Calculated properties

According to DFT (r2SCAN), CaSc2O4 [Pnma, No. 62] has a phonon free energy Fph(50 K) of 65 meV atom⁻¹, a phonon free energy Fph(100 K) of 64 meV atom⁻¹, a phonon free energy Fph(200 K) of 57 meV atom⁻¹, a phonon free energy Fph(298 K) of 43 meV atom⁻¹, a phonon free energy Fph(600 K) of -37 meV atom⁻¹ and a phonon free energy Fph(1000 K) of -199 meV atom⁻¹.
At the DFT (r2SCAN) level, Li4Sm3Ge4 [Immm, No. 71] shows a phonon free energy Fph(50 K) of 40 meV atom⁻¹, a phonon free energy Fph(100 K) of 36 meV atom⁻¹, a phonon free energy Fph(200 K) of 19 meV atom⁻¹, a phonon free energy Fph(298 K) of -8 meV atom⁻¹, a phonon free energy Fph(600 K) of -132 meV atom⁻¹ and a phonon free energy Fph(1000 K) of -355 meV atom⁻¹.
At the DFT (r2SCAN) level, PrHo3S6 [P21/m, No. 11] shows a phonon free energy Fph(50 K) of 34 meV atom⁻¹, a phonon free energy Fph(100 K) of 30 meV atom⁻¹, a phonon free energy Fph(200 K) of 12 meV atom⁻¹, a phonon free energy Fph(298 K) of -16 meV atom⁻¹, a phonon free energy Fph(600 K) of -145 meV atom⁻¹ and a phonon free energy Fph(1000 K) of -376 meV atom⁻¹.
At the DFT (r2SCAN) level, Sr2Sn(OH)8 [P21/c, No. 14] shows a phonon free energy Fph(50 K) of 164 meV atom⁻¹, a phonon free energy Fph(100 K) of 162 meV atom⁻¹, a phonon free energy Fph(200 K) of 155 meV atom⁻¹, a phonon free energy Fph(298 K) of 142 meV atom⁻¹, a phonon free energy Fph(600 K) of 73 meV atom⁻¹ and a phonon free energy Fph(1000 K) of -63 meV atom⁻¹.
At the r²SCAN+rVV10 level, CsRbCa2Bi2 [P4mm, No. 99] shows a phonon free energy Fph(50 K) of 14 meV atom⁻¹, a phonon free energy Fph(100 K) of 4 meV atom⁻¹, a phonon free energy Fph(200 K) of -31 meV atom⁻¹, a phonon free energy Fph(298 K) of -77 meV atom⁻¹, a phonon free energy Fph(600 K) of -266 meV atom⁻¹ and a phonon free energy Fph(1000 K) of -575 meV atom⁻¹.
According to DFT (r2SCAN), ZrRuSb [F-43m] has a phonon free energy Fph(50 K) of 25 meV atom⁻¹, a phonon free energy Fph(100 K) of 21 meV atom⁻¹, a phonon free energy Fph(200 K) of -1 meV atom⁻¹, a phonon free energy Fph(298 K) of -34 meV atom⁻¹, a phonon free energy Fph(600 K) of -179 meV atom⁻¹ and a phonon free energy Fph(1000 K) of -431 meV atom⁻¹.
According to r²SCAN+rVV10, BiSe2 [C2/m, No. 12] has a phonon free energy Fph(50 K) of 19 meV atom⁻¹, a phonon free energy Fph(100 K) of 11 meV atom⁻¹, a phonon free energy Fph(200 K) of -19 meV atom⁻¹, a phonon free energy Fph(298 K) of -61 meV atom⁻¹, a phonon free energy Fph(600 K) of -233 meV atom⁻¹ and a phonon free energy Fph(1000 K) of -521 meV atom⁻¹.
According to r²SCAN+rVV10, AgC3N2H6S [P-1, No. 2] has a phonon free energy Fph(50 K) of 202 meV atom⁻¹, a phonon free energy Fph(100 K) of 199 meV atom⁻¹, a phonon free energy Fph(200 K) of 190 meV atom⁻¹, a phonon free energy Fph(298 K) of 177 meV atom⁻¹, a phonon free energy Fph(600 K) of 113 meV atom⁻¹ and a phonon free energy Fph(1000 K) of -9 meV atom⁻¹.
At the DFT (r2SCAN) level, HgWO4 [C2/c, No. 15] shows a phonon free energy Fph(50 K) of 65 meV atom⁻¹, a phonon free energy Fph(100 K) of 62 meV atom⁻¹, a phonon free energy Fph(200 K) of 48 meV atom⁻¹, a phonon free energy Fph(298 K) of 26 meV atom⁻¹, a phonon free energy Fph(600 K) of -76 meV atom⁻¹ and a phonon free energy Fph(1000 K) of -266 meV atom⁻¹.
According to r²SCAN+rVV10, BaY2S4 [Pnma] has a phonon free energy Fph(50 K) of 34 meV atom⁻¹, a phonon free energy Fph(100 K) of 30 meV atom⁻¹, a phonon free energy Fph(200 K) of 13 meV atom⁻¹, a phonon free energy Fph(298 K) of -15 meV atom⁻¹, a phonon free energy Fph(600 K) of -144 meV atom⁻¹ and a phonon free energy Fph(1000 K) of -373 meV atom⁻¹.
At the r²SCAN+rVV10 level, Cs2CuNbSe4 [Fddd] shows a phonon free energy Fph(50 K) of 22 meV atom⁻¹, a phonon free energy Fph(100 K) of 14 meV atom⁻¹, a phonon free energy Fph(200 K) of -15 meV atom⁻¹, a phonon free energy Fph(298 K) of -56 meV atom⁻¹, a phonon free energy Fph(600 K) of -223 meV atom⁻¹ and a phonon free energy Fph(1000 K) of -505 meV atom⁻¹.
At the r²SCAN+U level, Sr4FeNbO8 [Cmmm, No. 65] shows a phonon free energy Fph(50 K) of 53 meV atom⁻¹, a phonon free energy Fph(100 K) of 50 meV atom⁻¹, a phonon free energy Fph(200 K) of 38 meV atom⁻¹, a phonon free energy Fph(298 K) of 16 meV atom⁻¹, a phonon free energy Fph(600 K) of -88 meV atom⁻¹ and a phonon free energy Fph(1000 K) of -284 meV atom⁻¹.
According to DFT (r2SCAN), BaLa2MnS5 [I4/mcm, No. 140] has a phonon free energy Fph(50 K) of 30 meV atom⁻¹, a phonon free energy Fph(100 K) of 25 meV atom⁻¹, a phonon free energy Fph(200 K) of 4 meV atom⁻¹, a phonon free energy Fph(298 K) of -27 meV atom⁻¹, a phonon free energy Fph(600 K) of -167 meV atom⁻¹ and a phonon free energy Fph(1000 K) of -413 meV atom⁻¹.
At the DFT (r2SCAN) level, columbite-type ZnV2O6 shows a phonon free energy Fph(50 K) of 74 meV atom⁻¹, a phonon free energy Fph(100 K) of 73 meV atom⁻¹, a phonon free energy Fph(200 K) of 66 meV atom⁻¹, a phonon free energy Fph(298 K) of 52 meV atom⁻¹, a phonon free energy Fph(600 K) of -25 meV atom⁻¹ and a phonon free energy Fph(1000 K) of -182 meV atom⁻¹.
At the DFT (r2SCAN) level, RbAuO [I4/mmm, No. 139] shows a phonon free energy Fph(50 K) of 35 meV atom⁻¹, a phonon free energy Fph(100 K) of 28 meV atom⁻¹, a phonon free energy Fph(200 K) of 3 meV atom⁻¹, a phonon free energy Fph(298 K) of -31 meV atom⁻¹, a phonon free energy Fph(600 K) of -179 meV atom⁻¹ and a phonon free energy Fph(1000 K) of -434 meV atom⁻¹.
At the DFT (r2SCAN) level, HoHO [F-43m] shows a phonon free energy Fph(50 K) of 103 meV atom⁻¹, a phonon free energy Fph(100 K) of 101 meV atom⁻¹, a phonon free energy Fph(200 K) of 93 meV atom⁻¹, a phonon free energy Fph(298 K) of 78 meV atom⁻¹, a phonon free energy Fph(600 K) of 4 meV atom⁻¹ and a phonon free energy Fph(1000 K) of -144 meV atom⁻¹.
At the r²SCAN+rVV10 level, PtTe2S6 [C2/m] shows a phonon free energy Fph(50 K) of 37 meV atom⁻¹, a phonon free energy Fph(100 K) of 34 meV atom⁻¹, a phonon free energy Fph(200 K) of 16 meV atom⁻¹, a phonon free energy Fph(298 K) of -11 meV atom⁻¹, a phonon free energy Fph(600 K) of -136 meV atom⁻¹ and a phonon free energy Fph(1000 K) of -360 meV atom⁻¹.
At the r²SCAN+U level, Cu2CoO3 [Pmmn, No. 59] shows a phonon free energy Fph(50 K) of 57 meV atom⁻¹, a phonon free energy Fph(100 K) of 55 meV atom⁻¹, a phonon free energy Fph(200 K) of 45 meV atom⁻¹, a phonon free energy Fph(298 K) of 26 meV atom⁻¹, a phonon free energy Fph(600 K) of -68 meV atom⁻¹ and a phonon free energy Fph(1000 K) of -251 meV atom⁻¹.
At the DFT (r2SCAN) level, BaCu2SnS4 [P3121, No. 152] shows a phonon free energy Fph(50 K) of 32 meV atom⁻¹, a phonon free energy Fph(100 K) of 27 meV atom⁻¹, a phonon free energy Fph(200 K) of 6 meV atom⁻¹, a phonon free energy Fph(298 K) of -25 meV atom⁻¹, a phonon free energy Fph(600 K) of -162 meV atom⁻¹ and a phonon free energy Fph(1000 K) of -404 meV atom⁻¹.
According to r²SCAN+rVV10, BaAgAs [P63/mmc, No. 194] has a phonon free energy Fph(50 K) of 18 meV atom⁻¹, a phonon free energy Fph(100 K) of 11 meV atom⁻¹, a phonon free energy Fph(200 K) of -18 meV atom⁻¹, a phonon free energy Fph(298 K) of -59 meV atom⁻¹, a phonon free energy Fph(600 K) of -228 meV atom⁻¹ and a phonon free energy Fph(1000 K) of -512 meV atom⁻¹.
At the r²SCAN+rVV10 level, PbIBr [Pnma, No. 62] shows a phonon free energy Fph(50 K) of 11 meV atom⁻¹, a phonon free energy Fph(100 K) of 0.0 meV atom⁻¹, a phonon free energy Fph(200 K) of -38 meV atom⁻¹, a phonon free energy Fph(298 K) of -88 meV atom⁻¹, a phonon free energy Fph(600 K) of -286 meV atom⁻¹ and a phonon free energy Fph(1000 K) of -610 meV atom⁻¹.
At the DFT (r2SCAN) level, Ti3Si [P42/n, No. 86] shows a phonon free energy Fph(50 K) of 44 meV atom⁻¹, a phonon free energy Fph(100 K) of 42 meV atom⁻¹, a phonon free energy Fph(200 K) of 30 meV atom⁻¹, a phonon free energy Fph(298 K) of 8 meV atom⁻¹, a phonon free energy Fph(600 K) of -98 meV atom⁻¹ and a phonon free energy Fph(1000 K) of -299 meV atom⁻¹.
At the DFT (r2SCAN) level, ScGe [Cmcm, No. 63] shows a phonon free energy Fph(50 K) of 34 meV atom⁻¹, a phonon free energy Fph(100 K) of 32 meV atom⁻¹, a phonon free energy Fph(200 K) of 16 meV atom⁻¹, a phonon free energy Fph(298 K) of -10 meV atom⁻¹, a phonon free energy Fph(600 K) of -132 meV atom⁻¹ and a phonon free energy Fph(1000 K) of -354 meV atom⁻¹.
According to DFT (r2SCAN), AgBiZnO4 [Imma] has a phonon free energy Fph(50 K) of 50 meV atom⁻¹, a phonon free energy Fph(100 K) of 46 meV atom⁻¹, a phonon free energy Fph(200 K) of 32 meV atom⁻¹, a phonon free energy Fph(298 K) of 8 meV atom⁻¹, a phonon free energy Fph(600 K) of -102 meV atom⁻¹ and a phonon free energy Fph(1000 K) of -306 meV atom⁻¹.